Computed values

| Compound | Symmetry | Theory | Theoretical lowest direct band-to-band transition energy minus band gap in DD-RSH-CAM [eV] |
|---|---|---|---|
| Li₄Sn₃O₈ | R3̄m | DD-RSH-CAM with spin-orbit coupling | 0.00 |
| SbAs₃Se₆ | P2₁ | DD-RSH-CAM with spin-orbit coupling | 0.12 |